Calculated properties

| crystal | system | functional | remark | ²⁹Si isotropic hyperfine coupling constant [MHz] | anisotropic ²⁹Si hyperfine constant b (A∥ = a + 2b) [MHz] |
|---|---|---|---|---|---|
| zinc-blende SiC | Au-for-Si substitution (Au_Si), 3C polytype, charge +2, spin 1/2, about C3v symmetry, nucleus: Si with 4 C at 1.87 to 1.88 Å, 1.88 Å from the atom with the most spin, mean of 3 alike | r2SCAN on HSE06 geometries | the isotropic part lacks core polarization | 19.2 | 0.34 |
| Si | Au–Se complex (Au_Si–Se_Si), charge +1, spin 1, about C3v symmetry, nucleus: Si with 3 Si at 2.33 to 2.34 Å and 1 Au at 2.40 Å, 2.4 Å from the atom with the most spin, mean of 3 alike | r2SCAN on HSE06 geometries | the ground state is unsure; the isotropic part lacks core polarization | -46.8 | -14.6 |